Simulation summary

Formula  System  Method  Remark  Result
MoOCl4(ads) → MoOCl3(ads) + Cl(ads) on Mo(110) at a C2H5 precoverage of 3.6 nm⁻²  1.12 nm² cell  rev-vdW-DF2  the layer rearranges into a higher form than its reference, and a lower one may exist  Mo-Cl distance in the transition state (breaking bond) 2.90 Å; magnitude of the transition state's imaginary frequency (rigid slab) 40 cm-1; net Bader charge on the adsorbate in the transition state -2.32 e; zero-point correction to the forward barrier -0.01 eV
bond scission in Mo(HCl)NCl* to give MoNCl* and HCl* on a β-Mo2N(001) slab terminated by Mo and N atoms  -  rev-vdW-DF2  -  Mo-Cl distance in the transition state (breaking bond) 3.31 Å; magnitude of the transition state's imaginary frequency (rigid slab) 63 cm-1; net Bader charge on the adsorbate in the transition state -0.91 e; zero-point correction to the forward barrier -0.02 eV
reaction of adsorbed MoO2Cl2 with adsorbed Si to form adsorbed MoO2Cl and adsorbed SiCl on the Si-terminated (112) surface of MoSi2 in the tetragonal structure  -  rev-vdW-DF2  the surface itself rearranges  Mo-Cl distance in the transition state (breaking bond) 2.43 Å; Cl-Si distance in the transition state (forming bond) 2.97 Å; magnitude of the transition state's imaginary frequency (rigid slab) 57 cm-1; net Bader charge on the adsorbate in the transition state -1.92 e; zero-point correction to the forward barrier -0.02 eV
cleavage of chlorine from surface-bound MoO2Cl, with MoO2 and Cl both staying adsorbed, on Mo5Si3(110) terminated by silicon  -  rev-vdW-DF2  the saddle is mainly another motion than the bond's breaking  Mo-Cl distance in the transition state (breaking bond) 3.32 Å; magnitude of the transition state's imaginary frequency (rigid slab) 220 cm-1; net Bader charge on the adsorbate in the transition state -1.39 e; zero-point correction to the forward barrier -0.03 eV